amorphous InGaZnO4, O atom (bonded to 2 In and 1 Zn; 3.67 Å from the defect) at an O vacancy holding one H (charge -1; as H on metal; the missing O was bonded to 1 In, 1 Ga and 1 Zn; nearest metals Ga at 1.4 Å, In at 1.7 Å, Zn at 2.2 Å, Zn at 3.3 Å and In at 3.5 Å) / DFT (r2SCAN) (remark: such values missed their lab check; a learned potential made the glass; metals trap two of the electrons, and in HSE06 such forms are almost never as stable as charge +1) / quadrupole coupling C_Q of ¹⁷O 4.59 MHz / field-gradient asymmetry η 0.81
amorphous In-Ga-Zn oxide (In:Ga:Zn = 2:3:1), O atom (bonded to 3 In and 1 Ga; 2.52 Å from the defect) at an O vacancy holding one H (charge -1; as H on metal; the missing O was bonded to 1 In and 2 Ga; nearest metals Ga at 2.0 Å, In at 2.1 Å, Ga at 2.2 Å, Ga at 2.6 Å and Ga at 3.4 Å) / LAK on r2SCAN geometries (remark: such values missed their lab check; a learned potential made the glass; it may ionize in a larger cell; metals trap two of the electrons, and in HSE06 such forms are almost never as stable as charge +1; the sign means little, as η is near 1) / quadrupole coupling C_Q of ¹⁷O 2.95 MHz